DFT results

With rev-vdW-DF2, we obtain for the neutral lanthanum vacancy (V_La) in tetragonal La₂Pd₃IrSn₄ [P-4m2, #115] (30-atom cell, from the pure elements) (remark: doubtful: it includes the strain energy of another functional's geometry) a defect formation energy of 3.83 eV.

Calculations on the neutral tellurium vacancy (V_Te) (site 6 of 9) in triclinic Zn₁₀STe₉ [P1, #1] (40-atom cell, from the pure elements) with optB86b-vdW (remark: doubtful: it includes the strain energy of another functional's geometry) yield a defect formation energy of 2.86 eV.

With r2SCAN+SOC, we obtain for a neutral carbon-on-nitrogen antisite (C_N) (site 4 of 5) in monoclinic Hf₅TiCN₅ [Pm, #6] (24-atom cell, from the pure elements) (remark: doubtful: it includes the strain energy of another functional's geometry) a defect formation energy of 1.17 eV.

With HSE, we obtain for the neutral gold vacancy (V_Au) (4-fold site) in orthorhombic Sr₂Au₃CuGa₄ [C222, #21] (30-atom cell, from the pure elements) (remark: doubtful: it includes the strain energy of another functional's geometry) a defect formation energy of 1.01 eV.

Calculations on the neutral tellurium vacancy (V_Te) (site 3 of 5) in monoclinic CdHg₅STe₅ [Cm, #8] (36-atom cell, from the pure elements) with GGA-PBEsol yield a defect formation energy of 1.58 eV.

With SevenNet-0 (machine-learned potential), we obtain for a neutral selenium-on-nickel antisite (Se_Ni) (10-fold site) in a sheet of Ni₅AlSe₂ (32-atom cell, from the pure elements) a defect formation energy of 0.95 eV.

With GGA-PBEsol, we obtain for a neutral Pd-on-In antisite in YPd9In2 [P4/mmm] (24-atom cell, from the pure elements) a defect formation energy of 2.02 eV.

With GGA-PBEsol, we obtain for a neutral selenium-on-lead antisite (Se_Pb) (site 3 of 4) in orthorhombic Pb₄S₃Se [Cmmm, #65] (32-atom cell, from the pure elements) a defect formation energy of 2.27 eV.

With SOGGA11, we obtain for the neutral copper vacancy (V_Cu) in orthorhombic PtNiCuAl [Pmmm, #47] (32-atom cell, from the pure elements) (remark: doubtful: it includes the strain energy of another functional's geometry) a defect formation energy of 1.02 eV.

Calculations on the neutral barium vacancy (V_Ba) (14-fold site) in hexagonal Ba₄CaAl₅Sn [P-6m2, #187] (33-atom cell, from the pure elements) with MACE-MPA-0 (machine-learned potential) yield a defect formation energy of 1.42 eV.

With MACE-MPA-0 (machine-learned potential), we obtain for neutral interstitial aluminum (Alᵢ) in tetragonal CoAl₂ [P4/mmm, #123] (24-atom cell, Al-rich) (remark: doubtful) a defect formation energy of 0.60 eV.

With PET-OMat-S (machine-learned potential), we obtain for the neutral antimony vacancy (V_Sb) in tetragonal LaCu₂Sb₂S₂O₄ [I4/mmm, #139] (44-atom cell, from the pure elements) (remark: doubtful: it includes the strain energy of another functional's geometry) a defect formation energy of 2.65 eV.

Calculations on a neutral rhodium-on-copper antisite (Rh_Cu) (next to 8 Cu, 2 Pd and 2 Rh) in tetragonal RhPdCu₆ [P4/mmm, #123] (32-atom cell, from the pure elements) with GGA-PBEsol yield a defect formation energy of 0.41 eV.

Calculations on the neutral iridium vacancy (V_Ir) in monoclinic IrInO₄ [P2/c, #13] (24-atom cell, from the pure elements) with MACE-MPA-0 (machine-learned potential) yield a defect formation energy of 5.51 eV.

Calculations on a neutral Pt vacancy (site 2 of 3) in Ca2Pt4Ga3Al [P-4m2] (30-atom cell, from the pure elements) with GGA-PBEsol yield a defect formation energy of 2.06 eV.

With PET-MAD-S 1.6 (machine-learned potential), we obtain for a neutral W vacancy (next to 2 Mo and 6 Ta) in Ta5W6Mo [Immm] (24-atom cell, from the pure elements) a defect formation energy of 2.66 eV.

Calculations on the neutral iridium vacancy (V_Ir) (site 2 of 2) in orthorhombic Ir₂Ni [Pnma, #62] (24-atom cell, Ir-rich) with MACE-MPA-0 (machine-learned potential) yield a defect formation energy of 1.54 eV.

Calculations on the neutral tungsten vacancy (Vac_W) in monoclinic TiVWSi₆ [P2, #3] (36-atom cell, from the pure elements) with r²SCAN yield a defect formation energy of 3.18 eV.

Calculations on a neutral interstitial hydrogen atom (Hᵢ) in rhombohedral La₃Y₅S₈ [R-3m, #166] (32-atom cell, from the pure elements) with SevenNet-l3i5 (machine-learned potential) yield a defect formation energy of -0.30 eV.

Calculations on the neutral germanium vacancy (V_Ge) in cubic Ti₄Co₇Ge₆ [Im-3m, #229] (34-atom cell, from the pure elements) with r²SCAN (remark: doubtful: it includes the strain energy of another functional's geometry) yield a defect formation energy of 2.68 eV.

Calculations on a neutral La-on-Al antisite (next to 8 Al and 1 Fe) in LaFeAl11 [P-1] (26-atom cell, from the pure elements) with r²SCAN yield a defect formation energy of 1.84 eV.

Calculations on a neutral Mn-on-Ni antisite (site 3 of 3) in Mn2Fe3Ni5 [P2/m] (30-atom cell, from the pure elements) with r²SCAN (remark: doubtful: it includes the strain energy of another functional's geometry) yield a defect formation energy of 1.59 eV.

Calculations on the neutral calcium vacancy (V_Ca) in tetragonal Ca₂Pt₄NiGe₃ [P-4m2, #115] (30-atom cell, from the pure elements) with r²SCAN yield a defect formation energy of 3.54 eV.

Calculations on the neutral silicon vacancy (V_Si) (site 4 of 4) in monoclinic SnSi₂ [P2/m, #10] (24-atom cell, Si-rich) with HSE (remark: doubtful: it includes the strain energy of another functional's geometry) yield a defect formation energy of 1.99 eV.